Computed values

Task: estimate the PET-OMAD-S (machine-learned potential) result for cubic Ru₂GaAl (Fm3̄m).
Answer: cell volume per atom 13 Å³ per atom

Task: estimate the TM result for rhombohedral Ti₂GaO (R3m) (remark: doubtful: the cell isn't fully relaxed).
Answer: cell volume per atom 13 Å³ per atom

Q: What does LDA give for rhombohedral Ga₂NAs (R3m)?
A: The cell volume per atom is 16 Å³ per atom.

Task: estimate the PET-OMat-S (machine-learned potential) result for monoclinic Ga₂S₂Se (Cc) (-2% (001) biaxial strain).
Answer: cell volume per atom 24 Å³ per atom